{"compound": "orthorhombic Ca₂NiP", "space_group": "Amm2", "method": "DFT (r2SCAN)", "interband contribution to ε_2 at 0.5 eV": 22, "interband contribution to ε_2 at 0.75 eV": 16, "interband contribution to ε_2 at 1 eV": 12, "interband contribution to ε_2 at 1.25 eV": 11, "interband contribution to ε_2 at 1.5 eV": 15, "interband contribution to ε_2 at 2 eV": 11}
{"compound": "orthorhombic RbSr₂USe₅", "space_group": "Immm", "method": "r2SCAN+rVV10", "electron density-of-states effective mass [m_e]": 8.2, "N_C (300 K) [cm^-3]": 5.9e+20, "CB1–CB2 separation within the CBM spin channel [eV]": 0.00, "m_h [m_e]": 1.0, "hole DOS mass m_dh [m_e]": 2.8, "valence-band effective DOS at room temperature [cm^-3]": 1.2e+20}
{"compound": "hexagonal Sc₃AgGa₅", "space_group": "P-62m", "method": "DFT (r2SCAN)", "reflectance at 450 nm [%]": 57, "reflectance at 550 nm [%]": 55, "reflectance at 633 nm [%]": 57, "reflectance at 650 nm [%]": 57}
{"compound": "monoclinic C₁₄H₁₁NO₃", "space_group": "P2₁", "method": "r2SCAN+rVV10", "per-atom electron population of the occupied C(2p) states": 2.8, "band center ε_2p − E_VBM of occupied C states [eV]": -4.10, "per-atom electron population of the occupied H(1s) states": 0.7, "band center ε_1s − E_VBM of occupied H states [eV]": -5.11, "per-atom electron population of the occupied O(2p) states": 4.4, "band center ε_2p − E_VBM of occupied O states [eV]": -3.87}
{"compound": "orthorhombic Y₂ScRhAl₃Si₂", "space_group": "Amm2", "method": "DFT (r2SCAN)", "Y 4d PDOS at E_F (states/eV/Y atom)": 0.43, "Sc 3d PDOS at E_F (states/eV/Sc atom)": 0.54, "Rh 4d PDOS at E_F (states/eV/Rh atom)": 0.28, "Al 3p PDOS at E_F (states/eV/Al atom)": 0.16, "Si 3p PDOS at E_F (states/eV/Si atom)": 0.080}
{"compound": "monoclinic SbSe₂", "space_group": "C2/m", "method": "DFT (r2SCAN)", "r2SCAN band gap without spin-orbit coupling [eV]": 0.94}
{"compound": "orthorhombic YFeB₁₄", "space_group": "Imma", "method": "DFT (r2SCAN)", "volume dependence of the magnetic moment, ∂ln m/∂ln V": 0.25, "modulus of hydrostatic compression [GPa]": 213}
{"compound": "InGa2Bi2", "space_group": "P4/mbm", "method": "r2SCAN+rVV10", "mean Bader atomic volume of indium [Å^3]": 27.0, "mean Bader atomic volume of gallium [Å^3]": 20.1, "mean Bader atomic volume of bismuth [Å^3]": 30.3}